DFT results

We ran PBEsol on rescaled r2SCAN geometries on the Mn-O pair (Mn on Al's site and interstitial O) in RuAl [Pm-3m] (CsCl type structure, 108-site supercell) (remark: not checked against measurements; the lone Mn would take another site where the host is poor in Ru) and found that its Eb of the most stable configuration found (Eb > 0 for attraction) is 0.035 eV.
When one Sr atom on a free-standing trigonal-prismatic (1H) MoSe2 monolayer lacking one Se atom in the upper face and the Se atom directly beneath it is calculated with r2SCAN+rVV10 (remark: this method missed its lab check), the E_sheet + E_free atom − E_sheet+atom at the most stable site is 3.75 eV, the ETS − E_free atom for penetration through the sheet is 0.28 eV, the ΔE at the most stable site vs. bulk Sr is -1.77 eV, the energy of the penetration transition state referenced to bulk Sr is 2.26 eV, the energy at the most stable site relative to an adatom on the pristine sheet is -2.29 eV and the energy at the through-sheet saddle point with respect to an adatom on the defect-free sheet is 1.74 eV.
We ran RPBE on rescaled r2SCAN geometries on the germanium–carbon pair, where germanium replaces silicon and carbon is displaced from the center of a vacant nickel site, in nickel silicide NiSi [Pnma] (MnP type structure, 96-site supercell, 3.41 Å apart, on lattice sites 3.93 Å apart, sharing 1 host neighbour, C beside 4 Si and 1 Ni) (remark: not checked against measurements; may include binding to the vacancy beside C) and found that its binding energy of the complex (positive if association is favoured) is 0.026 eV.
We ran PBEsol on rescaled r2SCAN geometries on the substitutional-interstitial Mn-C pair (Mn on the Cu site) in intermetallic CuAl2 [I4/mcm] (θ phase structure, 96-site supercell, 5.69 Å apart, sharing no host neighbours, C beside 4 Al) (remark: not checked against measurements; the functionals find different magnetic states; may not be converged with the k-mesh) and found that its binding energy of the complex (positive if association is favoured) is -0.019 eV.
When the Cu-O pair (Cu on Co's site and interstitial O) in Co [Fm-3m] (108-site supercell, 3.05 Å apart, sharing 3 host neighbours, O beside 6 Co) is calculated with RPBE on rescaled r2SCAN geometries (remark: not checked against measurements), the binding energy of the complex (positive if association is favoured) is 0.072 eV.
When the W-C pair (W on Ru's site and interstitial C) in Ru [P63/mmc] (96-site supercell, 3.60 Å apart, sharing 2 host neighbours, C beside 6 Ru) is calculated with PBEsol on rescaled r2SCAN geometries (remark: not checked against measurements), the binding energy of the complex (positive if association is favoured) is 0.040 eV.
When one Pb atom on free-standing monolayer 1H-MoSe2 with O in place of one Se of the upper face is calculated with HSE06+rVV10 on r2SCAN+rVV10 geometries (remark: the same calculation in r2SCAN+rVV10 missed its lab check), the E_sheet + E_free atom − E_sheet+atom at the most stable site is 1.37 eV, the ETS − E_free atom for penetration through the sheet is 3.30 eV, the energy at the most stable site relative to an adatom on the pristine sheet is -0.30 eV and the energy at the through-sheet saddle point with respect to an adatom on the defect-free sheet is 4.37 eV.
We ran PBEsol on rescaled r2SCAN geometries on the F-N complex (off-center substitutional F at the Al site, interstitial N) in Al [Fm-3m] (108-site supercell, 2.69 Å apart, sharing 1 host neighbour, F beside 3 Al, N beside 4 Al) (remark: not checked against measurements; may include binding to the vacancy beside F; the interaction reaches far, so further shells and periodic images may matter) and found that its binding energy of the complex (positive if association is favoured) is 0.296 eV.
When the interstitial-interstitial C–H complex in Mo [Im-3m] (108-site supercell, 2.05 Å apart, sharing 3 host neighbours, C beside 6 Mo, H beside 4 Mo) is calculated with PBEsol on rescaled r2SCAN geometries (remark: not checked against measurements; the interaction reaches far, so further shells and periodic images may matter), the binding energy of the complex (positive if association is favoured) is -0.285 eV.
When one Re atom on free-standing monolayer 1H-MoTe2 with one Mo vacancy is calculated with r2SCAN+rVV10 (remark: this method missed its lab check), the E_sheet + E_free atom − E_sheet+atom at the most stable site is 10.25 eV, the ETS − E_free atom for penetration through the sheet is -3.91 eV, the ΔE at the most stable site vs. bulk Re is -2.29 eV, the energy of the penetration transition state referenced to bulk Re is 4.05 eV, the energy at the most stable site relative to an adatom on the pristine sheet is -8.76 eV and the energy at the through-sheet saddle point with respect to an adatom on the defect-free sheet is -2.43 eV.
When a single Cr atom on unsupported pristine trigonal-prismatic (1H) monolayer MoS2 at 6% equibiaxial tensile strain is calculated with RPBE on r2SCAN+rVV10 geometries (remark: the same calculation in r2SCAN+rVV10 missed its lab check), the E_sheet + E_free atom − E_sheet+atom at the most stable site is 1.45 eV and the ETS − E_free atom for penetration through the sheet is -0.52 eV.
When one Zr atom on a substrate-free 1T-HfSe2 single layer with an isolated Se vacancy in the upper atomic plane of Se is calculated with r2SCAN+rVV10 (remark: this method missed its lab check; a site away from the opening is lower), the E_sheet + E_free atom − E_sheet+atom at the most stable site is 4.80 eV, the ΔE at the most stable site vs. bulk Zr is 1.16 eV and the energy at the most stable site relative to an adatom on the pristine sheet is -0.32 eV.
We ran PBEsol on rescaled r2SCAN geometries on Si on one Ir site paired with O displaced from the center of a second, vacant Ir site in Ir [Fm-3m] (108-site supercell, 4.53 Å apart, on lattice sites 3.85 Å apart, sharing no host neighbours, O beside 3 Ir) (remark: the same calculation in r2SCAN missed its lab check on indium's pairs in Cu and Ag; may include binding to the vacancy beside O; the interaction reaches far, so further shells and periodic images may matter) and found that its binding energy of the complex (positive if association is favoured) is -0.115 eV.
We ran RPBE on rescaled r2SCAN geometries on the In-Ni pair (In on Ag's site and Ni on Ag's site) in Ag [Fm-3m] (108-site supercell, 2.76 Å apart, on lattice sites 2.90 Å apart, sharing 4 host neighbours) (remark: the same calculation in r2SCAN missed its lab check on indium's pairs in Cu and Ag) and found that its binding energy of the complex (positive if association is favoured) is 0.080 eV.
We ran RPBE on rescaled r2SCAN geometries on the C-N pair (interstitial C and interstitial N) in Rh [Fm-3m] (108-site supercell) (remark: not checked against measurements) and found that its Eb of the most stable configuration found (Eb > 0 for attraction) is -0.017 eV.
We ran r2SCAN meta-GGA on the substitutional-interstitial Ge-O pair (Ge on the Cu site) in Cu [Fm-3m] (108-site supercell, 3.23 Å apart, sharing 3 host neighbours, O beside 6 Cu) (remark: not checked against measurements; may not be converged with the k-mesh) and found that its binding energy of the complex (positive if association is favoured) is -0.012 eV.
When a single Cr atom on unsupported pristine trigonal-prismatic (1H) monolayer WSe2 at 2% equibiaxial tensile strain is calculated with RPBE on r2SCAN+rVV10 geometries (remark: the same calculation in r2SCAN+rVV10 missed its lab check), the E_sheet + E_free atom − E_sheet+atom at the most stable site is 0.44 eV and the ETS − E_free atom for penetration through the sheet is 0.73 eV.
We ran r2SCAN+rVV10 on one Nb atom on a substrate-free 1T-TiS2 single layer with an isolated S vacancy in the upper atomic plane of S (remark: this method missed its lab check; a lower state that displaces an atom of the sheet isn't counted; a site away from the opening is lower) and found that its E_sheet + E_free atom − E_sheet+atom at the most stable site is 5.50 eV, its ΔE at the most stable site vs. bulk Nb is 1.26 eV and its energy at the most stable site relative to an adatom on the pristine sheet is 0.10 eV.
When a single Ta atom on free-standing 1L 1H-MoS2 with one S vacancy in the upper face at ε = +4% (biaxial tension) is calculated with HSE06+rVV10 on r2SCAN+rVV10 geometries (remark: the same calculation in r2SCAN+rVV10 missed its lab check), the E_sheet + E_free atom − E_sheet+atom at the most stable site is 7.37 eV, the ETS − E_free atom for penetration through the sheet is -5.36 eV, the energy at the most stable site relative to an adatom on the pristine sheet is -3.85 eV and the energy at the through-sheet saddle point with respect to an adatom on the defect-free sheet is -1.85 eV.
We ran HSE06+rVV10 on r2SCAN+rVV10 geometries on one Cs atom on a substrate-free 1T-TiS2 single layer with an isolated S vacancy in the upper atomic plane of S (remark: the same calculation in r2SCAN+rVV10 missed its lab check) and found that its E_sheet + E_free atom − E_sheet+atom at the most stable site is 3.67 eV, its ETS − E_free atom for penetration through the sheet is 2.64 eV, its energy at the most stable site relative to an adatom on the pristine sheet is -0.27 eV and its energy at the through-sheet saddle point with respect to an adatom on the defect-free sheet is 6.04 eV.
We ran rev-vdW-DF2 on r2SCAN+rVV10 geometries on one H atom on free-standing monolayer 1H-MoS2 with one S vacancy in the upper face (remark: barely checked against measurements) and found that its atomic binding energy at the strongest binding site (free-atom reference, exothermic positive) is 2.65 eV, its formation energy at the deepest site with ½ H2 as reference is -0.23 eV and its energy relative to an adatom on the pristine sheet, at its deepest site is -1.87 eV.
We ran rev-vdW-DF2 on r2SCAN+rVV10 geometries on one Hf atom on a free-standing trigonal-prismatic (1H) MoTe2 monolayer lacking one Te atom in the upper face and the Te atom directly beneath it (remark: the same calculation in r2SCAN+rVV10 missed its lab check; at its deepest site the atom has taken the place of one Mo, which it pushed off) and found that its E_sheet + E_free atom − E_sheet+atom at the most stable site is 6.02 eV and its energy at the most stable site relative to an adatom on the pristine sheet is -4.17 eV.